DFT results

Task: estimate the RPBE result for a CoNi2(110) slab (Immm) (remark: on (110), N next to Co and Ni, H to Co).
Answer: RPBE activation energy for NH3 dissociation from the gas phase 0.90 eV, activation barrier Ea for NH3(ads) dissociation calculated with the RPBE functional 1.33 eV and ETS for NH3 dissociation in RPBE 0.899 eV

Task: estimate the RPBE result for the (0001) surface of CrNb3S6 (P6322) (remark: on (0001), N next to Cr, H to S).
Answer: RPBE activation energy for NH3 dissociation from the gas phase 0.24 eV, activation barrier Ea for NH3(ads) dissociation calculated with the RPBE functional 1.33 eV, ETS for NH3 dissociation in RPBE 0.239 eV and final-state energy EFS for NH3 dissociation (adjacent fragments, RPBE) -0.07 eV

Task: estimate the RPBE result for a Sc3SiTe2(131) slab (C2/m) (remark: on (131), N next to Sc, H to Sc and Si).
Answer: RPBE activation energy for NH3 dissociation from the gas phase 0.34 eV, activation barrier Ea for NH3(ads) dissociation calculated with the RPBE functional 1.10 eV, ETS for NH3 dissociation in RPBE 0.336 eV and final-state energy EFS for NH3 dissociation (adjacent fragments, RPBE) -0.23 eV

Task: estimate the RPBE result for a Sr3Hg2Tl(010) slab (Cmmm) (remark: on (010), N next to Sr, H to Hg and Sr).
Answer: RPBE activation energy for NH3 dissociation from the gas phase 0.84 eV, activation barrier Ea for NH3(ads) dissociation calculated with the RPBE functional 1.34 eV and ETS for NH3 dissociation in RPBE 0.842 eV

Task: estimate the RPBE result for a kappa-phase Zr9Mo4B(10-10) slab (remark: on the first side of (10−10), with the saddle 0.11 eV below the gas).
Answer: RPBE activation energy for NH3 dissociation from the gas phase 0.00 eV

Task: estimate the RPBE result for a perovskite SrFeO3(100) slab (remark: on the FeO2 side of (100), N next to Fe, H to Fe and O).
Answer: RPBE activation energy for NH3 dissociation from the gas phase 0.02 eV, activation barrier Ea for NH3(ads) dissociation calculated with the RPBE functional 0.53 eV and ETS for NH3 dissociation in RPBE 0.019 eV

Q: What does RPBE give for the (110) surface of chalcopyrite MgSiAs2 (I-42d) (remark: on (110), N next to Si, H to As)?
A: The RPBE activation energy for NH3 dissociation from the gas phase is 0.21 eV, the activation barrier Ea for NH3(ads) dissociation calculated with the RPBE functional is 1.16 eV, the ETS for NH3 dissociation in RPBE is 0.209 eV and the final-state energy EFS for NH3 dissociation (adjacent fragments, RPBE) is -0.74 eV.

Q: What does RPBE give for a Ba4ZnO(100) slab (Cmcm) (remark: on (100), N next to Ba, H to Ba and Zn)?
A: The RPBE activation energy for NH3 dissociation from the gas phase is 0.66 eV, the activation barrier Ea for NH3(ads) dissociation calculated with the RPBE functional is 1.07 eV, the ETS for NH3 dissociation in RPBE is 0.66 eV and the final-state energy EFS for NH3 dissociation (adjacent fragments, RPBE) is -0.92 eV.

Task: estimate the RPBE result for a Sc3AsTe2(01-12) slab (R-3m) (remark: on (01−12), next to Sc).
Answer: RPBE activation energy for NH3 dissociation from the gas phase 0.71 eV, activation barrier Ea for NH3(ads) dissociation calculated with the RPBE functional 1.49 eV, ETS for NH3 dissociation in RPBE 0.708 eV and final-state energy EFS for NH3 dissociation (adjacent fragments, RPBE) -0.60 eV

Task: estimate the RPBE result for a MoSb2Se(001) slab (P2_1/c) (remark: on the Sb side of (001), next to Sb).
Answer: RPBE activation energy for NH3 dissociation from the gas phase 1.08 eV, ETS for NH3 dissociation in RPBE 1.079 eV and final-state energy EFS for NH3 dissociation (adjacent fragments, RPBE) 0.42 eV

Q: What does RPBE give for a Ba2MgSn6(20-21) slab (P-3m1) (remark: on (20−21), N next to Ba, H to Ba and Sn)?
A: The RPBE activation energy for NH3 dissociation from the gas phase is 1.10 eV, the activation barrier Ea for NH3(ads) dissociation calculated with the RPBE functional is 1.58 eV, the ETS for NH3 dissociation in RPBE is 1.095 eV and the final-state energy EFS for NH3 dissociation (adjacent fragments, RPBE) is 0.43 eV.

Task: estimate the RPBE result for a MgGa2SnAs4(102) slab (I-42m) (remark: on (102), N next to Ga, H to As).
Answer: RPBE activation energy for NH3 dissociation from the gas phase 0.32 eV, activation barrier Ea for NH3(ads) dissociation calculated with the RPBE functional 1.20 eV, ETS for NH3 dissociation in RPBE 0.325 eV and final-state energy EFS for NH3 dissociation (adjacent fragments, RPBE) 0.15 eV

Q: What does RPBE give for an Y4ZrN5(001) slab (I4/m) (remark: on (001), N next to Y, H to N and Y)?
A: The RPBE activation energy for NH3 dissociation from the gas phase is 0.12 eV, the activation barrier Ea for NH3(ads) dissociation calculated with the RPBE functional is 0.53 eV and the ETS for NH3 dissociation in RPBE is 0.116 eV.

Task: estimate the RPBE result for a HfZrO(0001) slab (P3m1) (remark: on the first side of (0001), next to Zr).
Answer: RPBE activation energy for NH3 dissociation from the gas phase 0.38 eV, activation barrier Ea for NH3(ads) dissociation calculated with the RPBE functional 0.71 eV, ETS for NH3 dissociation in RPBE 0.375 eV and final-state energy EFS for NH3 dissociation (adjacent fragments, RPBE) -1.76 eV